{"formula": "α-cristobalite SiO2(101) surface with 2.4 trimethylsiloxy and 2.4 OH groups per nm²", "case": "band of the umbrella of CH3 bonded to Si (2 modes per cell) at the reacting site before the step O-H* + SiMe3(NMe2) → O-SiMe3* + HNMe2, cell area 1.6 nm²", "xc": "rev-vdW-DF2", "remark": "such values missed their lab check in r2SCAN+rVV10; one of several forms of this termination", "harmonic freq. (intensity-weighted avg.) [cm-1]": 1237}